Calculations on a freestanding (-101)-oriented monoclinic Hf0.5Zr0.5O2 (P21/c) thin film with a thickness of 8 cation layers (alternately stacked Hf and Zr planes, 1 × (3 O removed, 2 N put in their place) per side per 35 Å² cell) with one-shot HSE06 on r2SCAN+rVV10 orbitals and geometries (remark: this method missed its lab check; the k-mesh can miss a band edge) yield an IP (bulk VBM, average of both sides) of 7.71 eV.
With one-shot HSE06 on r2SCAN+rVV10 orbitals and geometries, we obtain for an unsupported 6-cation-layer (101) slab cleaved from ferroelectric o-ZrO2 (Pca21) (bulk polarization along c, pristine surfaces) (remark: not checked against measurements; it may have no barrier to the lower form; only metastable; the k-mesh can miss a band edge) an ionisation potential at the positive polar surface of 5.76 eV, an ionization potential (IP) of the negative polar face of 7.24 eV, a depth of the conduction band minimum below the vacuum level of the positive polar face of 1.54 eV, an Eea (negatively polarised face) of 3.03 eV and a calculated band gap (counting any surface states) of 4.22 eV.
With r2SCAN+rVV10, we obtain for an unsupported 6-cation-layer (100) slab cleaved from ferroelectric o-HfO2 (Pca21) (polar axis along [001], (1×2) surface cell, no adsorbates) (remark: not checked against measurements; the k-mesh can miss a band edge) a two-surface average ionization energy (IE) of 7.66 eV, an Eea averaged over the two sides of 3.38 eV and a calculated band gap (counting any surface states) of 4.29 eV.